Computed values

V2MnAl (space group P42/mmc) / r2SCAN meta-GGA / electronic density of states near the Fermi level (within about 0.4 eV): 0.748 states/eV per atom
HfNbSeSTe<sub>2</sub> (space group P3m1), 1/1 SL / rVV10 / electronic density of states near the Fermi level (within about 0.4 eV): 0.525 states/eV per atom / Hill-averaged shear modulus G<sub>H</sub>: 20.95 GPa / VRH Young's modulus: 52.13 GPa / elastic stiffness constant C<sub>11</sub>: 88.01 GPa / elastic stiffness constant C<sub>12</sub>: 18.37 GPa / elastic stiffness constant C<sub>13</sub>: 15.18 GPa
ordered Zr<sub>0.5</sub>Ti<sub>0.5</sub>Ir<sub>2</sub>Cu (space group P4/mmm), 1/1 SL / vdW-DF-cx (remark: doubtful: the average over energy may be far from the value at the Fermi level itself, and can even change the other way) / electronic density of states near the Fermi level (within about 0.4 eV): 0.721 states/eV per atom
barium titanium sulfide (space group Pm-3m) / WC / electronic density of states near the Fermi level (within about 0.4 eV): 0.280 states/eV per atom
BaAu<sub>2</sub>AlGa (space group Pmm2), 1/1 SL / DFT (PBEsol) (remark: doubtful: differences from other cells or methods may come from unequal k-meshes, smearings or other settings) / electronic density of states near the Fermi level (within about 0.4 eV): 0.549 states/eV per atom
ZrMnCoPb (space group F-43m) / TM (remark: not the ground state) / electronic density of states near the Fermi level (within about 0.4 eV): 1.030 states/eV per atom / spin polarization P close to the Fermi level: -65.10 % / maximum local spin moment: 3.225 μB
PdAg<sub>4</sub> (space group Immm) / optB86b-vdW / electronic density of states near the Fermi level (within about 0.4 eV): 0.314 states/eV per atom
Mn4Al2InGa (space group P4/mmm), 1 + 1 superlattice / DFT-LDA / electronic density of states near the Fermi level (within about 0.4 eV): 0.567 states/eV per atom / spin polarization P close to the Fermi level: -36.41 % / maximum local spin moment: 2.655 μB